We ran rev-vdW-DF2 on the band of the rock of CH3 bonded to C (mixed with the rock of CH2 bonded to C and N; the 3rd highest in wavenumber of 3 such; one mode per cell) at the reacting site after the step O-H* + Hf(NEtMe)4 → O-Hf(NEtMe)3* + HNEtMe on (101) surface of α-cristobalite SiO2 with 4.9 Q³ silanols/nm² (1.6 nm² cell) (remark: not checked against measurements; the product may have lower forms) and found that its infrared intensity per cell for polarization perpendicular to the surface is 0.4 km/mol.
When the band of the antisymmetric deformation of CH3 bonded to Si (2 modes per cell) at the reacting site before the step SiH2CH3* → SiH* + CH4(g) (at two bonded surface atoms (Si-SiH2CH3 and Si-H)) on otherwise hydrogen-covered silicon (110) face (1.3 nm² cell) is calculated with PBEsol (remark: not checked against measurements), the infrared intensity per cell for polarization perpendicular to the surface is 1.3 km/mol.
We ran PBEsol on the band of the symmetric Si-C stretch of CH3 bonded to Si (mixed with the Si-N stretch of N bonded to two C and Si; one mode per cell) at the reacting site after the step N-H* + SiMe2(NMe2)2 → N-SiMe2(NMe2)* + HNMe2 on β-Si3N4(0001) with 6.0 NH2 and 6.0 NH per nm² (1.5 nm² cell) (remark: not checked against measurements; the product may have lower forms; rough, from few k-points) and found that its integrated IR absorption intensity per cell, summed over both in-plane polarisations is 52 km/mol.
We ran PBEsol on the band of the rock of CH3 bonded to Si (mixed with the antisymmetric Si-C stretch of CH3 bonded to Si; the 2nd highest in wavenumber of 3 such; 2 modes per cell) at the reacting site after the step SiMe3(NMe2) → SiMe3* + NMe2* on clean monoclinic HfO2(-111) surface (1.3 nm² cell) (remark: not checked against measurements; the product may have lower forms) and found that its infrared intensity per cell for polarization perpendicular to the surface is 0.5 km/mol.